Calculated properties

Q: What does r²SCAN+rVV10 give for NiO4Pt (P-3m1, #164) ((4,4) superlattice)?
A: The CBM effective mass is 1.17 m_e.

Q: What does r²SCAN give for Hg2InLiS4 (I-4, #82)?
A: The directional harmonic mean hole mass ⟨1/mh*⟩⁻¹ is 0.415 m_e.

Q: What does r²SCAN give for CdPRu2 (Cmcm, #63)?
A: The ΔEf is -0.32 eV/atom.

Task: estimate the SevenNet-l3i5 (machine-learned potential) result for ZnCoPd6 (P-6m2) (1 + 1 superlattice).
Answer: ΘD (elastic) 259.3 K